Q: What does HSE06 + Boltzmann transport with a constant mean free path give for Zr3Rh5 (space group Cmcm) (r2SCAN structure, axes b < c < a) (remark: not checked against measurements)?
A: The three-axis-averaged transverse orbital Δρ/ρ(0) at Bℓ = 100 T nm (ℓ the mean free path) is 1.6 %, the three-axis-averaged transverse orbital Δρ/ρ(0) at Bℓ = 1000 T nm (ℓ the mean free path) is 30 %, the relative resistivity change from orbital motion in a longitudinal magnetic field, averaged over three axes at Bℓ = 100 T nm is 0.70 % and the relative resistivity change from orbital motion in a longitudinal magnetic field, averaged over three axes at Bℓ = 1000 T nm is 18 %.

Q: What does LAK + Boltzmann transport with a constant mean free path give for iridium (r2SCAN structure) (remark: not checked against measurements)?
A: The three-axis-averaged transverse orbital Δρ/ρ(0) at Bℓ = 100 T nm (ℓ the mean free path) is 0.39 %, the three-axis-averaged transverse orbital Δρ/ρ(0) at Bℓ = 1000 T nm (ℓ the mean free path) is 15 %, the relative resistivity change from orbital motion in a longitudinal magnetic field, averaged over three axes at Bℓ = 100 T nm is 0.15 % and the relative resistivity change from orbital motion in a longitudinal magnetic field, averaged over three axes at Bℓ = 1000 T nm is 5.8 %.

Q: What does r²SCAN + Boltzmann transport with a constant mean free path give for hexagonal rhenium diboride (r2SCAN structure) (remark: not checked against measurements)?
A: The three-axis-averaged transverse orbital Δρ/ρ(0) at Bℓ = 100 T nm (ℓ the mean free path) is 0.15 %, the three-axis-averaged transverse orbital Δρ/ρ(0) at Bℓ = 1000 T nm (ℓ the mean free path) is 7.6 %, the relative resistivity change from orbital motion in a longitudinal magnetic field, averaged over three axes at Bℓ = 100 T nm is 0.063 % and the relative resistivity change from orbital motion in a longitudinal magnetic field, averaged over three axes at Bℓ = 1000 T nm is 3.6 %.

Q: What does PBEsol + Boltzmann transport with a constant mean free path give for ScNiGe (space group Pnma) (r2SCAN structure, axes b < a < c) (remark: not checked against measurements)?
A: The three-axis-averaged transverse orbital Δρ/ρ(0) at Bℓ = 100 T nm (ℓ the mean free path) is 1.8 %, the three-axis-averaged transverse orbital Δρ/ρ(0) at Bℓ = 1000 T nm (ℓ the mean free path) is 38 %, the relative resistivity change from orbital motion in a longitudinal magnetic field, averaged over three axes at Bℓ = 100 T nm is 1.0 % and the relative resistivity change from orbital motion in a longitudinal magnetic field, averaged over three axes at Bℓ = 1000 T nm is 20 %.

Q: What does LAK + Boltzmann transport with a constant mean free path give for LiRhSn4 (space group I4/mcm) (r2SCAN structure) (remark: not checked against measurements)?
A: The three-axis-averaged transverse orbital Δρ/ρ(0) at Bℓ = 100 T nm (ℓ the mean free path) is 5.1 %, the three-axis-averaged transverse orbital Δρ/ρ(0) at Bℓ = 1000 T nm (ℓ the mean free path) is 140 %, the relative resistivity change from orbital motion in a longitudinal magnetic field, averaged over three axes at Bℓ = 100 T nm is 2.7 % and the relative resistivity change from orbital motion in a longitudinal magnetic field, averaged over three axes at Bℓ = 1000 T nm is 29 %.

Task: estimate the r²SCAN with spin–orbit coupling + Boltzmann transport with a constant mean free path result for L12 NbRu3 (space group #221) (r2SCAN structure) (remark: not checked against measurements).
Answer: three-axis-averaged transverse orbital Δρ/ρ(0) at Bℓ = 100 T nm (ℓ the mean free path) 0.72 %, three-axis-averaged transverse orbital Δρ/ρ(0) at Bℓ = 1000 T nm (ℓ the mean free path) 20 %, relative resistivity change from orbital motion in a longitudinal magnetic field, averaged over three axes at Bℓ = 100 T nm 0.32 % and relative resistivity change from orbital motion in a longitudinal magnetic field, averaged over three axes at Bℓ = 1000 T nm 5.9 %

Task: estimate the PBEsol + Boltzmann transport with a constant mean free path result for BaBi3 (space group Pm-3m) (r2SCAN structure) (remark: not checked against measurements; without dispersion, so weakly bound layers or chains may lie too far apart; the lattice has imaginary phonons at 295 K in one or more functionals).
Answer: three-axis-averaged transverse orbital Δρ/ρ(0) at Bℓ = 100 T nm (ℓ the mean free path) 2.0 %, three-axis-averaged transverse orbital Δρ/ρ(0) at Bℓ = 1000 T nm (ℓ the mean free path) 45 %, relative resistivity change from orbital motion in a longitudinal magnetic field, averaged over three axes at Bℓ = 100 T nm 0.82 % and relative resistivity change from orbital motion in a longitudinal magnetic field, averaged over three axes at Bℓ = 1000 T nm 14 %

Q: What does r²SCAN with spin–orbit coupling + Boltzmann transport with a constant mean free path give for BaTl2 (space group #194) (r2SCAN structure) (remark: not checked against measurements)?
A: The three-axis-averaged transverse orbital Δρ/ρ(0) at Bℓ = 100 T nm (ℓ the mean free path) is 6.5 %, the three-axis-averaged transverse orbital Δρ/ρ(0) at Bℓ = 1000 T nm (ℓ the mean free path) is 210 %, the relative resistivity change from orbital motion in a longitudinal magnetic field, averaged over three axes at Bℓ = 100 T nm is 1.7 % and the relative resistivity change from orbital motion in a longitudinal magnetic field, averaged over three axes at Bℓ = 1000 T nm is 27 %.

Q: What does LAK + Boltzmann transport with a constant mean free path give for Heusler Cu2HfAl (space group Fm-3m) (r2SCAN structure) (remark: not checked against measurements)?
A: The three-axis-averaged transverse orbital Δρ/ρ(0) at Bℓ = 100 T nm (ℓ the mean free path) is 0.19 %, the three-axis-averaged transverse orbital Δρ/ρ(0) at Bℓ = 1000 T nm (ℓ the mean free path) is 10 %, the relative resistivity change from orbital motion in a longitudinal magnetic field, averaged over three axes at Bℓ = 100 T nm is 0.27 % and the relative resistivity change from orbital motion in a longitudinal magnetic field, averaged over three axes at Bℓ = 1000 T nm is 14 %.

Task: estimate the LAK + Boltzmann transport with a constant mean free path result for zirconium tritelluride (space group #11) (r2SCAN structure, axes b < a < c) (remark: not checked against measurements; without dispersion, so weakly bound layers or chains may lie too far apart).
Answer: three-axis-averaged transverse orbital Δρ/ρ(0) at Bℓ = 100 T nm (ℓ the mean free path) 2.5 %, three-axis-averaged transverse orbital Δρ/ρ(0) at Bℓ = 1000 T nm (ℓ the mean free path) 52 %, relative resistivity change from orbital motion in a longitudinal magnetic field, averaged over three axes at Bℓ = 100 T nm 1.1 % and relative resistivity change from orbital motion in a longitudinal magnetic field, averaged over three axes at Bℓ = 1000 T nm 13 %

Task: estimate the HSE06 + Boltzmann transport with a constant mean free path result for Lu2AlSi2 (space group Immm) (r2SCAN structure, axes a < b < c) (remark: not checked against measurements).
Answer: three-axis-averaged transverse orbital Δρ/ρ(0) at Bℓ = 100 T nm (ℓ the mean free path) 1.3 %, three-axis-averaged transverse orbital Δρ/ρ(0) at Bℓ = 1000 T nm (ℓ the mean free path) 37 %, relative resistivity change from orbital motion in a longitudinal magnetic field, averaged over three axes at Bℓ = 100 T nm 0.56 % and relative resistivity change from orbital motion in a longitudinal magnetic field, averaged over three axes at Bℓ = 1000 T nm 13 %

Q: What does r²SCAN with spin–orbit coupling + Boltzmann transport with a constant mean free path give for IrIn3 (space group Pnma) (r2SCAN structure, axes c < a < b) (remark: not checked against measurements)?
A: The three-axis-averaged transverse orbital Δρ/ρ(0) at Bℓ = 100 T nm (ℓ the mean free path) is 3.9 %, the three-axis-averaged transverse orbital Δρ/ρ(0) at Bℓ = 1000 T nm (ℓ the mean free path) is 90 %, the relative resistivity change from orbital motion in a longitudinal magnetic field, averaged over three axes at Bℓ = 100 T nm is 1.8 % and the relative resistivity change from orbital motion in a longitudinal magnetic field, averaged over three axes at Bℓ = 1000 T nm is 30 %.